| formula | symmetry | theory | remark | formation energy per atom [eV atom⁻¹] |
|---|---|---|---|---|
| MnFe2Pt2Pd5 | P4/mmm | MACE-MPA-0 (machine-learned potential) | - | -0.12 |
| rhombohedral TiSHCl | R3m, #160 | rev-vdW-DF2 | - | -1.28 |
| tetragonal LaNiRuGe2 | P4/nmm, #129 | r²SCAN-L | doubtful: it includes the strain energy of another functional's geometry | -0.68 |
| orthorhombic MgSc3Se | Cmmm, #65 | LAK | doubtful: it includes the strain energy of another functional's geometry | -0.44 |
| tetragonal W2Ir6SiGe3 | I4mm, #107 | GGA-PBEsol | - | -0.19 |
| tetragonal Ca2HfO4 | I4/mmm, #139 | GGA-PBEsol | - | -3.25 |
| Ir7NiGe4 | C2/m | optB88-vdW | doubtful: it includes the strain energy of another functional's geometry | -0.04 |
| tetragonal YHfGe | P4/nmm, #129 | GGA-PBEsol | - | -0.72 |
| SrBiF5 | Immm | PET-MAD-S 1.6 (machine-learned potential) | - | -3.18 |
| monoclinic In3Al2PSb4 | Cm, #8 | r²SCAN+rVV10 | doubtful: it includes the strain energy of another functional's geometry | -0.25 |
| tetragonal FeSnNi6 | P4/mmm, #123 | SOGGA | doubtful: it includes the strain energy of another functional's geometry | -0.15 |
| tetragonal Ca4BiSe2Cl | I4/mmm, #139 | SCAN+rVV10 | - | -1.93 |